| Crystal | Case | Functional | Remark | Areal density of contacts from the film's Al to the electrode's Hf [per nm²] | Shortest length of contacts from the film's Al to the electrode's Hf [Å] | Mean length of contacts from the film's Al to the electrode's Hf [Å] | Areal density of contacts from the film's Y to the electrode's Hf [per nm²] | Shortest length of contacts from the film's Y to the electrode's Hf [Å] | Mean length of contacts from the film's Y to the electrode's Hf [Å] |
|---|---|---|---|---|---|---|---|---|---|
| HfN/Al₀.₇₅Y₀.₂₅N/HfN stack in short circuit ((0001)-oriented wurtzite film, N-terminated (111) electrodes) | 8 cation monolayers, zigzag-chain minority-cation order, rs-HfN epitaxially strained to the film, abrupt interfaces, single-domain state, values for the interface that P points toward | r2SCAN+rVV10 | not checked against measurements; an electrode reconstructed | 21.5 | 3.42 | 3.50 | 8.1 | 3.60 | 3.64 |